BaAu2GaAl(100) surface in P4/nmm, d_slab = 6.9 Å; HSE06 hybrid DFT; vacuum work function 3.26 eV
InSn(001) surface in Pmmn, d_slab = 13.4 Å; r2SCAN+SOC (remark: doubtful); vacuum work function 4.14 eV
Ta8Ag(100) surface in I4/mmm, d_slab = 9.6 Å; MS-PBEl; vacuum work function 3.79 eV
MgAg3Zn3(10-10) surface in P63/m, d_slab = 13.0 Å; r2SCAN meta-GGA; vacuum work function 4.51 eV
Y3RhNi in P21/m, (010) surface, 7.9 Å film; vdW-DF3-opt2; vacuum work function 3.26 eV
Pt4AuCu(110) surface in P4/mmm, d_slab = 3.9 Å; r2SCAN+SOC; vacuum work function 5.55 eV
YFeSi in P4/nmm, (100) surface, 6.0 Å film; PBEsol+SOC; vacuum work function 3.32 eV
Mg5Zn4(100) surface in I4/mmm, d_slab = 17.5 Å; HSEsol; vacuum work function 3.64 eV
IrRh2Pt(11-20) surface in R-3m, d_slab = 5.4 Å; HSE06 hybrid DFT; vacuum work function 5.11 eV
SrAg2Zn2(100) surface in P4/nmm, d_slab = 8.9 Å; optB88-vdW; vacuum work function 3.65 eV
Hf2Mn3Ga(10-10) surface in P63/mmc, d_slab = 8.5 Å; GGA-PBEsol; vacuum work function 4.09 eV
Mg2ZrIr3(010) surface in Cmmm, d_slab = 13.4 Å; HSE06 hybrid DFT; vacuum work function 4.40 eV
HfTiC2 in Pmmn, (100) surface, 9.5 Å film; HISS+SOC; vacuum work function 3.53 eV
MoFe4 in I4/m, (101) surface, 7.9 Å film; r2SCAN meta-GGA (remark: doubtful); vacuum work function 4.23 eV
CoSeS(001) surface in P213, d_slab = 8.3 Å; r2SCAN meta-GGA; vacuum work function 4.78 eV
La2Y2Ge2O(100) surface in I4/mmm, d_slab = 4.5 Å; HSE06 hybrid DFT; vacuum work function 2.92 eV
TaNbC2 in R3m, (11-20) surface, 7.7 Å film; GGA-PBEsol; vacuum work function 4.03 eV
Fe2Sb3 in R-3c, (10-11) surface, 5.2 Å film; r2SCAN meta-GGA (remark: doubtful); vacuum work function 4.68 eV
La2NiGa6(110) surface in Fm-3m, d_slab = 9.4 Å; HSE06 hybrid DFT; vacuum work function 3.91 eV
Au5Al, slab model of the (10-10) surface, ~13 Å thick ({11-20} of the parent hexagonal lattice), outermost Au replaced by Cu; GGA-PBEsol; vacuum work function 4.76 eV
Co3Si(010) surface in Cmcm, d_slab = 11.0 Å; r2SCAN+rVV10; vacuum work function 4.89 eV
RhZn2Al6(10-10) surface in P-62m, d_slab = 12.3 Å; HSE03; vacuum work function 4.50 eV
La3Pt4Ge2 in C2/m, (110) surface, 8.0 Å film; GGA-PBEsol; vacuum work function 3.44 eV
Ti4InGeN2(11-20) surface in P-6m2, d_slab = 7.6 Å; HSE06 hybrid DFT; vacuum work function 3.48 eV